Calculated properties

## HfZrSe2Te2 (P-3m1), +3% biaxial strain in the (0001) plane
LDA results
DOS near E_F (about ±0.2 eV): 0.268 states/eV per atom

## TiSnS3Se, 2D slab
PBEsol+SOC results
DOS near E_F (about ±0.2 eV): 0.188 states/eV per atom

## CrNiSe2 (No. 164), +1.6% [1-100] uniaxial strain, lateral dimensions fixed
PBE results
DOS near E_F (about ±0.2 eV): 0.609 states/eV per atom
spin polarisation in the vicinity of the Fermi level: 53.90 %
largest local magnetic moment (spin contribution): 2.806 μB

## HfZrMo4 (F-43m), at 10 GPa
PBE results
DOS near E_F (about ±0.2 eV): 0.539 states/eV per atom

## CuZn3O4 (No. 6)
r2SCAN results
DOS near E_F (about ±0.2 eV): 0.540 states/eV per atom

## Nb2CSi (No. 59)
r2SCAN results
DOS near E_F (about ±0.2 eV): 0.507 states/eV per atom

## RuSi2 (No. 225)
rVV10 results
DOS near E_F (about ±0.2 eV): 0.801 states/eV per atom

## TiMo3C4 (No. 12), (001) in-plane biaxial strain of +0.5%
PBE results
DOS near E_F (about ±0.2 eV): 0.433 states/eV per atom

## PtSSe (C2/m), -1% uniaxial strain along [001]
PBE+D3(BJ) results
remark: doubtful
DOS near E_F (about ±0.2 eV): 0.133 states/eV per atom

## LiMgPdSn-type RuFeCoSi
PBEsol results
DOS near E_F (about ±0.2 eV): 0.538 states/eV per atom
average v_F: 3.000 10⁵ m/s
spin polarisation in the vicinity of the Fermi level: -40.78 %
largest local magnetic moment (spin contribution): 2.773 μB

## Ti2AgAl5 (No. 3)
r2SCAN results
DOS near E_F (about ±0.2 eV): 0.583 states/eV per atom

## MnFeNi6 (No. 123), (110) in-plane biaxial strain of +1.2%
PBEsol results
DOS near E_F (about ±0.2 eV): 0.755 states/eV per atom
spin polarisation in the vicinity of the Fermi level: -35.75 %
largest local magnetic moment (spin contribution): 3.243 μB
elastic strain energy: 4.040 meV per atom
mean biaxial stress (tension positive): 4.991 GPa

## RuCuAl4 (No. 65), (100) in-plane biaxial strain of -1.5%
optB88-vdW results
DOS near E_F (about ±0.2 eV): 0.374 states/eV per atom
elastic strain energy: 4.589 meV per atom
mean biaxial stress (tension positive): -3.513 GPa

## antiperovskite Fe3RhN (Pm-3m), +1% biaxial strain in the (001) plane, other dimensions held
PBE results
remark: doubtful
DOS near E_F (about ±0.2 eV): 0.782 states/eV per atom
spin polarisation in the vicinity of the Fermi level: -58.00 %

## siderite (FeCO3) (R-3c), +0.8% biaxial strain in the (0001) plane
PBEsol results
DOS near E_F (about ±0.2 eV): 0.927 states/eV per atom
spin polarisation in the vicinity of the Fermi level: -100 %
largest local magnetic moment (spin contribution): 3.401 μB
elastic strain energy: 0.819 meV per atom
mean biaxial stress (tension positive): 1.933 GPa
experimental value: unstrained FeCO3 (calcite type, R-3c): ordered moment 5 μB (for Fe, neutron diffraction)

## Ta2Nb2CN3 (No. 12)
r2SCAN results
DOS near E_F (about ±0.2 eV): 0.298 states/eV per atom

## ScZnTlC2 (P-4m2)
PBE results
remark: doubtful
DOS near E_F (about ±0.2 eV): 0.216 states/eV per atom

## ordered Ta0.5Nb0.5Co3 (No. 123)
LDA results
DOS near E_F (about ±0.2 eV): 1.044 states/eV per atom

## NbPtSe4 (No. 10), P = 6 GPa
PBE+D3(BJ) results
DOS near E_F (about ±0.2 eV): 0.667 states/eV per atom

## Hf2W (Cmmm)
PBE results
DOS near E_F (about ±0.2 eV): 1.305 states/eV per atom

## ZrPd4AuZn2 (No. 166), P = 10 GPa
PBE results
DOS near E_F (about ±0.2 eV): 0.547 states/eV per atom

## KDyS2 (No. 166)
PBE results
DOS near E_F (about ±0.2 eV): 1.195 states/eV per atom
average v_F: 0.557 10⁵ m/s
spin polarisation in the vicinity of the Fermi level: -99.99 %
largest local magnetic moment (spin contribution): 4.746 μB

## ordered PtGe0.25Si0.75 (No. 146), fixed Ni4GeSi3 cell
PBEsol results
DOS near E_F (about ±0.2 eV): 0.244 states/eV per atom

## CsCl-type CoAl, (110) in-plane biaxial strain of -0.5%
PBEsol results
DOS near E_F (about ±0.2 eV): 0.443 states/eV per atom
average v_F: 3.111 10⁵ m/s

## ordered Zr0.5Hf0.5Si (No. 11)
PBE results
DOS near E_F (about ±0.2 eV): 0.235 states/eV per atom

## ordered TaAs0.5P0.5 (No. 44), -3% biaxial strain in (001), no Poisson relaxation
RPBE results
DOS near E_F (about ±0.2 eV): 0.121 states/eV per atom

## Ag2NiSn (P4/nmm)
vdW-DF2 results
DOS near E_F (about ±0.2 eV): 0.450 states/eV per atom

## TiTaC2 (No. 59), +1.5% [001]/[100] shear strain
rev-vdW-DF2 results
DOS near E_F (about ±0.2 eV): 0.296 states/eV per atom
elastic strain energy: 1.949 meV per atom
tangential stress: 3.916 GPa

## HfV3N4 (No. 65), fixed HfTi3N4 cell
r2SCAN results
DOS near E_F (about ±0.2 eV): 0.621 states/eV per atom
spin polarisation in the vicinity of the Fermi level: 64.54 %
largest local magnetic moment (spin contribution): 1.758 μB

## CaBAs (No. 12), (001) in-plane biaxial strain of -3.6%
PBEsol results
DOS near E_F (about ±0.2 eV): 0.700 states/eV per atom
elastic strain energy: 14.96 meV per atom
mean biaxial stress (tension positive): -2.948 GPa

## PtIrGeSi (No. 31), -2% uniaxial strain parallel to [010]
PBEsol results
DOS near E_F (about ±0.2 eV): 0.140 states/eV per atom
elastic strain energy: 6.101 meV per atom
uniaxial stress (+ tensile, − compressive): -6.531 GPa

## ordered Zr0.5Ti0.5N (No. 123)
PBE results
DOS near E_F (about ±0.2 eV): 0.435 states/eV per atom
average v_F: 6.998 10⁵ m/s
orientationally averaged unscreened plasma frequency: 7.573 eV
basal-plane Drude plasma energy ħω_p: 7.552 eV
free-carrier plasma energy in the c direction: 7.615 eV
orientationally averaged ρλ figure of merit: 6.512 10⁻¹⁶ Ω m²